Simulation summary

When Mg3BN3 [No. 123] (+3% (001) biaxial strain) is calculated with DFT-PBEsol, the energy difference ΔE with respect to the unstrained lattice is 14.91 meV per atom and the ⟨σ∥⟩ (tension positive) is 7.035 GPa.